Calculated properties

Within r2SCAN+U, FeMoO3 [R-3] is found to have a largest atomic moment of 3.90 μB, a magnetisation of 0.00 T and a lead of parallel spins over the best other order of -289 meV per magnetic atom. TiV2Si [Ama2] was studied in DFT (r2SCAN), where its largest atomic moment equals 1.17 μB, its magnetisation equals 0.00 T, its size of the spin polarisation at Fermi level equals 0.00 % and its lead of parallel spins over the best other order equals -60 meV per magnetic atom. MnGa$_2$Ge [P4$_2$/mnm] was studied in DFT (r2SCAN), where its largest atomic moment equals 1.21 μB, its magnetisation equals 0.00 T and its lead of parallel spins over the best other order equals -18 meV per magnetic atom. MnV$_4$O$_{10}$ [C2] was studied in r2SCANh, where its largest atomic moment equals 3.28 μB, its magnetisation equals 0.54 T and its lead of parallel spins over the best other order equals 2 meV per magnetic atom. NdCrMnB$_6$ [Imm2] was studied in DFT (r2SCAN) (remark: 4f moments left out), where its largest atomic moment equals 2.08 μB, its magnetisation equals 0.00 T, its size of the spin polarisation at Fermi level equals 0.00 % and its lead of parallel spins over the best other order equals -29.4 meV per magnetic atom. Within r2SCAN+U, Ba$_3$Mn$_7$O$_{10}$ [Pmmn] is found to have a largest atomic moment of 4.23 μB, a magnetisation of 0.00 T and a lead of parallel spins over the best other order of -79 meV per magnetic atom. Within r2SCAN+U, PbV$_2$O$_5$ [Pmmn] is found to have a largest atomic moment of 0.72 μB, a magnetisation of 0.00 T and a lead of parallel spins over the best other order of -8 meV per magnetic atom. LuMo$_2$O$_6$ [Pna2$_1$] was studied in r2SCAN+U, where its largest atomic moment equals 1.07 μB, its magnetisation equals 0.33 T and its lead of parallel spins over the best other order equals 3 meV per magnetic atom. Ir$_2$CoGa [Fm$\bar{3}$m] was studied in DFT (r2SCAN), where its largest atomic moment equals 2.08 μB, its magnetisation equals 0.58 T, its size of the spin polarisation at Fermi level equals 64 % and its lead of parallel spins over the best other order equals 57 meV per magnetic atom. Within DFT-PBEsol, Cu7MgGe8O24 [P2/m] is found to have a largest atomic moment of 0.56 μB, a magnetisation of 0.00 T and a lead of parallel spins over the best other order of -68 meV per magnetic atom. LiCo$_2$Ga$_3$ [P$\bar{3}$m1] was studied in DFT (r2SCAN), where its largest atomic moment equals 0.69 μB, its magnetisation equals 0.00 T, its size of the spin polarisation at Fermi level equals 0.00 % and its lead of parallel spins over the best other order equals -6 meV per magnetic atom. Within DFT (r2SCAN), Fe$_2$Ga [I4/mmm] is found to have a largest atomic moment of 2.66 μB, a magnetisation of 1.57 T, a size of the spin polarisation at Fermi level of 2 % and a lead of parallel spins over the best other order of 75 meV per magnetic atom. PbCu2WO6 [Cmcm] was studied in r2SCAN+U, where its largest atomic moment equals 0.67 μB, its magnetisation equals 0.00 T and its lead of parallel spins over the best other order equals -26 meV per magnetic atom. TlFeF$_4$ [P2$_1$/m] was studied in r2SCAN+U, where its largest atomic moment equals 4.04 μB, its magnetisation equals 0.00 T and its lead of parallel spins over the best other order equals -97 meV per magnetic atom. GaV2O4F [C2/m] was studied in r2SCAN+U, where its largest atomic moment equals 1.53 μB, its magnetisation equals 0.00 T and its lead of parallel spins over the best other order equals -2 meV per magnetic atom. Within DFT (r2SCAN), W$_4$Fe$_5$B$_6$ [P4/mbm] is found to have a largest atomic moment of 2.62 μB, a magnetisation of 0.60 T, a size of the spin polarisation at Fermi level of 12 % and a lead of parallel spins over the best other order of -28 meV per magnetic atom. Co2Fe4TeSe5 [P-6m2] was studied in DFT (r2SCAN), where its largest atomic moment equals 3.29 μB, its magnetisation equals 0.00 T, its size of the spin polarisation at Fermi level equals 0.00 % and its lead of parallel spins over the best other order equals -88 meV per magnetic atom. Within DFT (r2SCAN), VRu$_3$C [Pm$\bar{3}$m] is found to have a largest atomic moment of 1.67 μB, a magnetisation of 0.15 T, a size of the spin polarisation at Fermi level of 69 % and a lead of parallel spins over the best other order of 17 meV per magnetic atom. orthorhombic CuGeO3 [Pmma] was studied in DFT (r2SCAN), where its largest atomic moment equals 0.69 μB, its magnetisation equals 0.00 T and its lead of parallel spins over the best other order equals -26 meV per magnetic atom. Cu$_2$NiTiO$_4$ [P2/c] was studied in r2SCAN+U, where its largest atomic moment equals 1.67 μB, its magnetisation equals 0.00 T and its lead of parallel spins over the best other order equals -3 meV per magnetic atom. Within DFT-PBEsol, Sc$_5$Se$_4$ [R$\bar{3}$m] (remark: the magnetic order is undecided) is found to have a largest atomic moment of 0.18 μB, a magnetisation of 0.05 T, a size of the spin polarisation at Fermi level of 21 % and a lead of parallel spins over the best other order of 1 meV per magnetic atom. Within DFT (r2SCAN), PaFeBi [F$\bar{4}$3m] is found to have a largest atomic moment of 1.31 μB and a magnetisation of 0.00 T. Mn$_3$SbTe$_2$ [Cm] was studied in DFT (r2SCAN) (remark: the magnetic order is undecided), where its largest atomic moment equals 4.35 μB, its magnetisation equals 0.00 T, its size of the spin polarisation at Fermi level equals 0.00 % and its lead of parallel spins over the best other order equals -4 meV per magnetic atom. Within DFT (r2SCAN), Co$_7$Ge [Fm$\bar{3}$m] is found to have a largest atomic moment of 1.89 μB, a magnetisation of 1.54 T, a size of the spin polarisation at Fermi level of 46 % and a lead of parallel spins over the best other order of 100 meV per magnetic atom. Within DFT (r2SCAN), MgZnMnTi$_3$O$_8$ [R3m] is found to have a largest atomic moment of 3.90 μB, a magnetisation of 0.23 T, a size of the spin polarisation at Fermi level of 100 % and a lead of parallel spins over the best other order of -16.4 meV per magnetic atom. Mn$_{17}$Fe$_{13}$O$_{40}$ [P$\bar{1}$] was studied in r2SCAN+U, where its largest atomic moment equals 3.97 μB, its magnetisation equals 0.19 T and its lead of parallel spins over the best other order equals -125 meV per magnetic atom. Within DFT-PBEsol, CrTaN$_2$ [P6$_3$/mmc] is found to have a largest atomic moment of 1.73 μB, a magnetisation of 0.00 T, a size of the spin polarisation at Fermi level of 0.00 % and a lead of parallel spins over the best other order of -157 meV per magnetic atom. Li$_2$Zr$_7$S$_9$ [P$\bar{6}$m2] was studied in DFT (r2SCAN) (remark: the magnetic order is undecided), where its largest atomic moment equals 0.40 μB, its magnetisation equals 0.05 T and its size of the spin polarisation at Fermi level equals 34 %. Within DFT (r2SCAN), LaNi12 [I4/mmm] is found to have a largest atomic moment of 0.75 μB, a magnetisation of 0.52 T, a size of the spin polarisation at Fermi level of 70 % and a lead of parallel spins over the best other order of 39 meV per magnetic atom. Within DFT (r2SCAN), LaBe$_2$C$_2$ [P4/mbm] (remark: the magnetic order is undecided) is found to have a largest atomic moment of 0.11 μB, a magnetisation of 0.08 T, a size of the spin polarisation at Fermi level of 5 % and a lead of parallel spins over the best other order of 1.4 meV per magnetic atom. Within DFT (r2SCAN), BaFeN$_3$ [Amm2] is found to have a largest atomic moment of 2.06 μB, a magnetisation of 0.00 T and a lead of parallel spins over the best other order of -179 meV per magnetic atom. Sr2NiO4 [Fd-3m] was studied in DFT (r2SCAN), where its largest atomic moment equals 2.03 μB, its magnetisation equals 0.44 T, its size of the spin polarisation at Fermi level equals 100 % and its lead of parallel spins over the best other order equals 7 meV per magnetic atom.